(11-20)-oriented Sn2SrTe3 surface in P-3m1, 4.5 Å thick; DFT-r2SCAN; computed Eg (direct): 2.052 eV
ordered Mo1.5W0.5CoNi4Cu in I4/mmm; DFT-PBEsol; formation energy per atom: 0.17 eV atom⁻¹
Sn3O4 in P21/c, Au substituting for Sn (3-fold site), 1-in-12 replacement; rVV10; ΔE_sub: 4.26 eV
Al5ScN6 in P3m1, Si substituting for Al (site 1 of 5), 1-in-20 replacement; r2SCAN+D3(BJ); net spin magnetic moment per cell: 1 μB; largest on-site spin moment: 0.080 μB
Y2Pt5Si2 in P4/mmm, neutral Y vacancy (12-fold site), 36-atom cell; r2SCAN-L; density of states within about 0.4 eV of the Fermi energy: 0.424 states/eV per atom
Ti3FeIr2 in P4/mmm; DFT-PBEsol; density of states within about 0.4 eV of the Fermi energy: 0.826 states/eV per atom
(101)-oriented AuIr2Si2 surface in I4/mmm, 3.5 Å thick; HISS+SOC; work function φ: 4.40 eV
Zr6CN in P-31c, P substituting for N, 1-in-4 replacement; DFT-PBEsol; density of states within about 0.4 eV of the Fermi energy: 0.908 states/eV per atom
Pb2SeTe in P4/nmm, (001) surface, 12.6 Å film; DFT-PBEsol; ionization potential (IP): 4.43 eV
TlRuF6 in R-3m; DFT-PBEsol; average volume per atom: 16.3 A^3/atom
Ga2PdIrSr in P4/nmm; PET-OMat-S (machine-learned potential) (remark: without LO-TO splitting); top zone-centre optical mode: 208 cm^-1
Al2VTi in P4/mmm; DFT-r2SCAN; density of states within about 0.4 eV of the Fermi energy: 0.698 states/eV per atom